tetragonal NbV2Mn4Ga in I4/mmm, double counting: fixed, kelvin: 600 by PBEsol+DMFT at 600 K with a fixed double counting, paramagnetic => paramagnetic DMFT band gap 0.0 eV, DMFT mass enhancement 2.00, Sommerfeld constant per formula unit calculated within DMFT 62.7 mJ/(mol K²), largest long-lived local moment along one axis in paramagnetic DMFT 0.80 Bohr magnetons, largest DMFT instantaneous on-site magnetic moment (z component) 2.18 Bohr magnetons
triclinic Al2HfTe5 in P-1 by r²SCAN+rVV10 => net spin moment 0.00 Bohr magnetons per atom
orthorhombic VMo2N3 in Pmn21 by r2SCAN => bulk elastic modulus 352 GPa
orthorhombic CrTiF7 in C2221 by r²SCAN+U+rVV10 => atomic volume 11.5 Å3/atom
Ga2ZrO3 in P21/m by the learned potential PET-MAD, at its own relaxed structure and not DFT's => V_0 (MLIP-relaxed structure) 14.91 Å3/atom, formation energy from a machine learning potential at its own optimized geometries -2.192 eV/atom, ML-potential decomposition energy (negative if stable, all structures relaxed with the same potential) 267 meV/atom
monoclinic VCrCo2Si2 in P21/m by PBEsol => calculated energy band gap 0.00 eV
hexagonal MnFeB in P63mc, (10-12) facet, nonmagnetic calculation by PBEsol => specific surface energy 3.61 J/m^2
orthorhombic HfPtCu in Cmcm, (130) facet by r2SCAN => vacuum work function 4.09 eV
In5AsP4 in I-4 by r²SCAN+rVV10 => net spin moment 0.00 Bohr magnetons per atom
NbAsO3 in P21 by r²SCAN+rVV10 => atomic volume 14.4 Å3/atom
CoFe3N4 in P-43m by r2SCAN => net spin moment 0.15 Bohr magnetons per atom
monoclinic BaSrY2S5 in C2/m by r2SCAN => formation enthalpy -2.45 eV/atom
orthorhombic YbSc2S4 in Pnma, (001) facet by r2SCAN => specific surface energy 0.56 J/m^2
tetragonal MnCoSi4 in P4/mmm, double counting: fixed, bands: pbesol, kelvin: 600 by PBEsol+DMFT at 600 K with a fixed double counting => spectral weight on magnetic ions normalised to the total at the poorer edge of the DMFT energy gap, assigned 0 if there is no gap or a broad band sets it 0.00 %
tetragonal YFe2B2 in I4/mmm, (116) facet by PBEsol => vacuum work function 3.70 eV
Pt2TiSiS6 in Pm by r²SCAN+rVV10 => formation enthalpy -0.84 eV/atom